DFT results

r²SCAN+rVV10 predicts that a gain peak (mostly the Si-H stretch of SiH bonded to four Si) in the infrared difference spectrum (after less before, reacting groups only, field normal to the surface, 20 cm-1 line width) of the step BH3(g) → BH2* + H* (at an adatom and the nearest rest atom (bare Si and bare Si)) on clean Si(111)-2×2 with adatoms (1.5 nm² cell) (remark: not checked against measurements; this method's intensities are noisy on Si and Ge, and weak ones by twofold or more; the product may have lower forms) has a ΔI_IR gained per cell (equal-height single line) of 60 km/mol.
RPBE predicts that the Σ13 (510)[001] symmetric tilt grain boundary in θ-CuAl2 (remark: not checked against measurements; a lower structure may exist; sensitive to the k-points) has a specific grain boundary energy of 0.425 J m-2.
CCSD(T)//ωB97X-D3(BJ) gives O⁻ formation from gaseous CH2FO by electron-induced ion-pair dissociation, leaving CH2F⁺ (parent molecule: fluoromethoxy radical) (remark: not checked against measurements) a thermodynamic energy threshold E_thr at 0 K of 11.88 eV.
ωB97M-V//ωB97X-D3(BJ) predicts that the dissociative (e,2e) ionization of gas-phase Si(SH)4 to SH⁺ and neutral Si(SH)3 (remark: not checked against measurements) has a thermodynamic energy threshold E_thr at 0 K of 14.13 eV.